First-principles data

compound, space group, functional, bulk modulus [GPa]
ordered In0.25Ga0.75Te0.25Se0.5S0.25, "Cm, no. 8", HSE06+D3(BJ), 34
Al3P2As, "Imm2, no. 44", PBEsol, 82
ordered Hg0.2Zn0.8S0.6Se0.4, "R3m, no. 160", PET-OMAD-S (machine-learned potential), 65
GeSb4Se7, "P-3m1, no. 164", rVV10, 42